hybrid DFT (HSE06) gives Nb on Al's site in a stack of amorphous Al2O3 between TiN(001) electrodes with 5.2 more O per nm² (2.2 Å from the electrode's outer plane at interface 1, at a site bonded to 1 N + 5 O, 8.6×10¹³ per cm²) (remark: one site in one model) a number of Bader electrons that the electrode gains from the defect of 0.69 and a Bader charge of the Nb atom of 2.85 e.
LAK gives Y_Al in the Ru(0001)/a-Al$_2$O$_3$/Ru(0001) stack (2.4 Å from the electrode's outer plane at interface 1, at a site bonded to 3 O + 2 Ru, 10.5×10¹³ per cm²) (remark: one site in one model) a number of Bader electrons that the electrode gains from the defect of 0.05 and a Bader charge of the Y atom of 2.05 e.
DFT (r2SCAN) predicts that F-for-O substitution in a monoclinic HfO$_2$(010) stack with TiN(001) electrodes on both sides and 3.7 extra O per nm² (4.7 Å from the electrode's outer plane at interface 1, in the monoclinic HfO2, at a site bonded to 3 Hf, 9.4×10¹³ per cm²) (remark: one site in one model) has a number of Bader electrons that the electrode gains from the defect of 0.68, a Bader charge of the F atom of -0.79 e and a length of the F atom's shortest bond, to Hf of 2.090 Å.